Simulation summary

Calculations on V₄YO₈ (#14) (element: Li) with the filling of voids (a learned potential's choice of filling) yield a moles of Li atoms taken up per mole of host formula units of 1.

With the filling of voids (a learned potential's choice of filling), we obtain for V₅O₆ (#12) (element: Li) a moles of Li atoms taken up per mole of host formula units of 1.